Relaxed structures from a DFT study of the gas-phase protolysis NiCl2 + CH3C(O)OH → Ni(CH3C(O)O)Cl + HCl

They can include metastable forms and fragments. Learned potentials proposed many of the starting structures.

A free molecule (2 C, 1 Cl, 3 H, 1 Ni and 2 O atoms, triplet), relaxed in ωB97X-D3(BJ):
9
pbc="F F F"
Ni 0.533 1.906 1.021
C -0.434 -1.403 -0.631
H 0.106 -2.244 -0.178
H -0.133 -1.324 -1.688
H -1.519 -1.557 -0.592
C -0.066 -0.12 0.047
O 1.069 0.041 0.605
O -0.863 0.876 0.068
Cl 1.307 3.825 1.349

A free molecule (2 C, 1 Cl, 3 H, 1 Ni and 2 O atoms, singlet), relaxed in ωB97X-D3(BJ):
9
pbc="F F F"
Ni -0.223 0.057 2.176
C 0.232 -0.063 -1.579
H 1.235 0.297 -1.844
H -0.543 0.524 -2.087
H 0.158 -1.116 -1.892
C 0.052 0 -0.097
O -1.011 0.44 0.447
O 0.954 -0.405 0.711
Cl -0.854 0.267 4.165

The reactants' complex (2 C, 2 Cl, 4 H, 1 Ni and 2 O atoms, triplet), relaxed in ωB97X-D3(BJ):
11
pbc="F F F"
Ni -0.676 -0.614 -2.298
Cl 0.214 1.28 -2.895
Cl -2.293 -1.924 -2.662
C 0.391 -0.193 1.881
H -0.105 0.578 2.488
H -0.017 -1.185 2.104
H 1.465 -0.164 2.122
C 0.215 0.126 0.428
O -0.215 -0.718 -0.369
O 0.558 1.342 0.093
H 0.463 1.474 -0.893
